DFT results

HSE06 predicts that sodium lanthanum neptunium oxide (Na2LaNpO6) (space group P21/c) has a theoretical lowest direct bandgap of 3.14 eV, a bandgap calculated with spin–orbit coupling (SOC) of 2.67 eV and a theoretical smallest same-k valence-to-conduction gap with SOC of 2.73 eV.